Simulation summary

| Formula | Symmetry | Case | Theory | Remark | Substitution energy [eV] |
|---|---|---|---|---|---|
| stishovite (SiO2) | P42/mnm | Ga substituting for Si, 1 in 8 | PBEsol | doubtful | 4.64 |